Simulation summary

Compound, Space group, Functional, Density of states within about 0.4 eV of the Fermi level [states/eV per atom], Spin polarisation near the Fermi level [%], Largest spin moment on one atom [μB]
La-Co-Rh compound LaCo3Rh2, Cmmm, r²SCAN, 1.071, -62.03, 1.923